Simulation summary

## Rb2GaAlSn4 (I-42d)
r²SCAN results
calculated band gap: 0.43 eV

## NaNbSiO5 (P21/c)
r²SCAN with the gap of HSE06, with independent particles results
film's extinction coefficient k at 193 nm: 1.18
film's refractive index n at 193 nm: 2.22

## CaRu2O6 (P-31m)
r²SCAN results
volume: 12.7 Å³/atom

## MnFeSi2 (P21)
r²SCAN results
volume: 11.3 Å³/atom